At the PET-OMat-S (machine-learned potential) level, CaAgZnSi2 in I-4m2 shows a C44 of 47.18 GPa, a ν_VRH of 0.254, a longitudinal sound speed in the polycrystalline material of 5.191 km s⁻¹, a transverse wave speed cT in a polycrystalline solid of 2.980 km s⁻¹ and a Debye temperature from elastic constants of 370.9 K.

At the DFT-PBEsol level, Sr2OsO6 in P-3 shows a C44 of 21.14 GPa, a ν_VRH of 0.324, a longitudinal sound speed in the polycrystalline material of 4.521 km s⁻¹, a transverse wave speed cT in a polycrystalline solid of 2.305 km s⁻¹ and a Debye temperature from elastic constants of 332.0 K.

At the PET-OMat-S (machine-learned potential) level, In6AlP5As2 in R3m shows a C44 of 26.89 GPa, a ν_VRH of 0.275, a theoretical Vickers hardness (Hv, empirical model) of 4.630 GPa, a longitudinal sound speed in the polycrystalline material of 4.643 km s⁻¹, a transverse wave speed cT in a polycrystalline solid of 2.588 km s⁻¹ and a Debye temperature from elastic constants of 288.0 K.

At the PET-MAD-S 1.6 (machine-learned potential) level, KAg2SbCl6 in R-3 shows a C44 of 5.02 GPa, a ν_VRH of 0.330, a longitudinal sound speed in the polycrystalline material of 2.632 km s⁻¹, a transverse wave speed cT in a polycrystalline solid of 1.325 km s⁻¹ and a Debye temperature from elastic constants of 141.9 K.

At the PET-OMat-S (machine-learned potential) level, CdZnPb2As4 in I-4 shows a C44 of 27.52 GPa, a ν_VRH of 0.304, a longitudinal sound speed in the polycrystalline material of 3.356 km s⁻¹, a transverse wave speed cT in a polycrystalline solid of 1.779 km s⁻¹ and a Debye temperature from elastic constants of 191.7 K.

According to DFT-PBEsol, MnFe3 in Pm-3n (remark: doubtful) has a C44 of 83.72 GPa, a highest zone-center phonon frequency of the computed cell of 398.6 1/cm, a largest atomic spin magnetic moment of 1.985 μB, a ν_VRH of 0.238, a longitudinal sound speed in the polycrystalline material of 6.332 km s⁻¹ and a transverse wave speed cT in a polycrystalline solid of 3.712 km s⁻¹.

According to PET-OMat-S (machine-learned potential), MoTi5N6 in P4/mmm has a C44 of 93.74 GPa, a ν_VRH of 0.293, a longitudinal sound speed in the polycrystalline material of 8.695 km s⁻¹, a transverse wave speed cT in a polycrystalline solid of 4.708 km s⁻¹ and a Debye temperature from elastic constants of 733.5 K.

At the PET-OMAD-S (machine-learned potential) level, Ca4MgSe5 in R-3m shows a C44 of 38.89 GPa, a ν_VRH of 0.239, a longitudinal sound speed in the polycrystalline material of 4.909 km s⁻¹, a transverse wave speed cT in a polycrystalline solid of 2.874 km s⁻¹ and a Debye temperature from elastic constants of 328.1 K.

At the DFT-PBEsol level, NaAgCdSnO4 in I-4 shows a C44 of 8.99 GPa and a ν_VRH of 0.434.

At the PET-OMAD-S (machine-learned potential) level, MgYAu2Cd2 in P-3m1 shows a C44 of 20.93 GPa, a ν_VRH of 0.362, a longitudinal sound speed in the polycrystalline material of 3.385 km s⁻¹, a transverse wave speed cT in a polycrystalline solid of 1.576 km s⁻¹ and a Debye temperature from elastic constants of 192.8 K.

At the PET-MAD-S 1.6 (machine-learned potential) level, CsScCdBr6 in P312 shows a C44 of 6.11 GPa, a ν_VRH of 0.344, a longitudinal sound speed in the polycrystalline material of 2.632 km s⁻¹, a transverse wave speed cT in a polycrystalline solid of 1.283 km s⁻¹ and a Debye temperature from elastic constants of 126.8 K.

At the PBEsol+SOC level, KAg3TiSe4 in P-43m shows a C44 of 0.35 GPa and a ν_VRH of 0.461.

At the PET-OMat-S (machine-learned potential) level, B2NP in P-4m2 shows a C44 of 227.3 GPa, a ν_VRH of 0.164, a theoretical Vickers hardness (Hv, empirical model) of 29.39 GPa, a longitudinal sound speed in the polycrystalline material of 12.39 km s⁻¹, a transverse wave speed cT in a polycrystalline solid of 7.857 km s⁻¹ and a Debye temperature from elastic constants of 1248 K.

At the PET-OMat-S (machine-learned potential) level, Sc3Pd2Cu in P4/mmm shows a C44 of 43.77 GPa, a ν_VRH of 0.351, a longitudinal sound speed in the polycrystalline material of 4.762 km s⁻¹, a transverse wave speed cT in a polycrystalline solid of 2.282 km s⁻¹ and a Debye temperature from elastic constants of 292.0 K.

At the PET-OMat-S (machine-learned potential) level, ScCu2AlO4 in P-3m1 shows a C44 of 19.47 GPa, a ν_VRH of 0.351, a longitudinal sound speed in the polycrystalline material of 6.683 km s⁻¹, a transverse wave speed cT in a polycrystalline solid of 3.201 km s⁻¹ and a Debye temperature from elastic constants of 472.7 K.

According to PET-OMAD-S (machine-learned potential), Ir2InSn in P4/mmm has a C44 of 57.46 GPa, a ν_VRH of 0.352, a longitudinal sound speed in the polycrystalline material of 4.202 km s⁻¹, a transverse wave speed cT in a polycrystalline solid of 2.007 km s⁻¹ and a Debye temperature from elastic constants of 262.8 K.

According to DFT-PBEsol, Ag2HgSiTe4 in I-42m has a C44 of 21.20 GPa, a highest zone-center phonon frequency of the computed cell of 339.2 1/cm, a ν_VRH of 0.363, a longitudinal sound speed in the polycrystalline material of 3.235 km s⁻¹, a transverse wave speed cT in a polycrystalline solid of 1.499 km s⁻¹ and a Debye temperature from elastic constants of 160.8 K.

At the PET-OMat-S (machine-learned potential) level, CsMg2Cd2As3 in P4mm shows a C44 of 8.83 GPa, a ν_VRH of 0.255, a longitudinal sound speed in the polycrystalline material of 3.147 km s⁻¹, a transverse wave speed cT in a polycrystalline solid of 1.805 km s⁻¹ and a Debye temperature from elastic constants of 195.9 K.

At the PET-OMat-S+D3(BJ) (machine-learned potential) level, BaCaPCl in R3m shows a C44 of 18.17 GPa, a ν_VRH of 0.272, a longitudinal sound speed in the polycrystalline material of 4.083 km s⁻¹, a transverse wave speed cT in a polycrystalline solid of 2.286 km s⁻¹ and a Debye temperature from elastic constants of 245.2 K.

At the PET-OMat-S (machine-learned potential) level, Hg2SnPbP4 in I-4 shows a C44 of 35.49 GPa, a ν_VRH of 0.281, a longitudinal sound speed in the polycrystalline material of 3.603 km s⁻¹, a transverse wave speed cT in a polycrystalline solid of 1.988 km s⁻¹ and a Debye temperature from elastic constants of 219.3 K.

At the MACE-MPA-0 (machine-learned potential) level, Ca3Ag2Al in P4/mmm shows a C44 of 25.70 GPa, a ν_VRH of 0.248, a longitudinal sound speed in the polycrystalline material of 3.968 km s⁻¹, a transverse wave speed cT in a polycrystalline solid of 2.295 km s⁻¹ and a Debye temperature from elastic constants of 256.9 K.

According to SevenNet-l3i5 (machine-learned potential), TiZnAl in P-6m2 has a C44 of 53.35 GPa, a ν_VRH of 0.357, a longitudinal sound speed in the polycrystalline material of 6.027 km s⁻¹, a transverse wave speed cT in a polycrystalline solid of 2.839 km s⁻¹ and a Debye temperature from elastic constants of 380.4 K.

According to DFT-PBEsol, CdGaSbSe in R3m has a C44 of 19.43 GPa, a ν_VRH of 0.305, a longitudinal sound speed in the polycrystalline material of 3.851 km s⁻¹, a transverse wave speed cT in a polycrystalline solid of 2.038 km s⁻¹ and a Debye temperature from elastic constants of 222.8 K.

According to DFT-PBEsol, SrPtO3 in P63mc has a C44 of -1.61 GPa.

At the SevenNet-l3i5 (machine-learned potential) level, BaSnTeO6 in P-6c2 shows a C44 of 24.65 GPa, a ν_VRH of 0.313, a longitudinal sound speed in the polycrystalline material of 4.856 km s⁻¹, a transverse wave speed cT in a polycrystalline solid of 2.534 km s⁻¹ and a Debye temperature from elastic constants of 331.3 K.

According to PET-OMat-S (machine-learned potential), SrCuBi in P-6m2 has a C44 of 19.18 GPa, a ν_VRH of 0.240, a longitudinal sound speed in the polycrystalline material of 3.143 km s⁻¹, a transverse wave speed cT in a polycrystalline solid of 1.838 km s⁻¹ and a Debye temperature from elastic constants of 198.7 K.

At the PET-MAD-S 1.6 (machine-learned potential) level, BaMg2AgGa in I4mm shows a C44 of 22.95 GPa, a ν_VRH of 0.319, a longitudinal sound speed in the polycrystalline material of 3.708 km s⁻¹, a transverse wave speed cT in a polycrystalline solid of 1.912 km s⁻¹ and a Debye temperature from elastic constants of 215.0 K.

At the PET-OMAD-S (machine-learned potential) level, LiCNS in R3m shows a C44 of 6.02 GPa, a ν_VRH of 0.301, a longitudinal sound speed in the polycrystalline material of 4.421 km s⁻¹, a transverse wave speed cT in a polycrystalline solid of 2.360 km s⁻¹ and a Debye temperature from elastic constants of 288.0 K.

At the PET-MAD-S 1.6 (machine-learned potential) level, K2SrSnTe4 in I-42m shows a C44 of 2.32 GPa and a ν_VRH of 0.365.

According to PET-OMAD-S (machine-learned potential), Ga6AsSb5 in P3m1 has a C44 of 24.03 GPa, a ν_VRH of 0.271, a theoretical Vickers hardness (Hv, empirical model) of 4.126 GPa, a longitudinal sound speed in the polycrystalline material of 3.960 km s⁻¹, a transverse wave speed cT in a polycrystalline solid of 2.221 km s⁻¹ and a Debye temperature from elastic constants of 243.7 K.

At the DFT-HSE06 level, sodium tetrathiotantalate in I-42m shows a C44 of 8.52 GPa, a ν_VRH of 0.364, a longitudinal sound speed in the polycrystalline material of 3.477 km s⁻¹, a transverse wave speed cT in a polycrystalline solid of 1.609 km s⁻¹ and a Debye temperature from elastic constants of 176.8 K.

According to PET-OMAD-S (machine-learned potential), copper cadmium germanium sulfide in I-42m has a C44 of 37.03 GPa, a ν_VRH of 0.344, a longitudinal sound speed in the polycrystalline material of 4.882 km s⁻¹, a transverse wave speed cT in a polycrystalline solid of 2.382 km s⁻¹ and a Debye temperature from elastic constants of 296.9 K.